{"compound": "m-hafnium(IV) oxide", "system": "silicon-for-hafnium substitution paired with a silicon-for-hafnium substitution, charge -1, spin 1/2, about C1 symmetry, nucleus: O with 3 Hf at 2.11 to 2.21 Å, 2.59 Å from the atom with the most spin", "method": "r2SCAN on HSE06 geometries", "remark": "this charge is never the stable one", "quadrupole coupling eQVzz/h of ¹⁷O [MHz]": 0.87, "net spin on the atom (in its Voronoi cell) [electrons]": 0.058}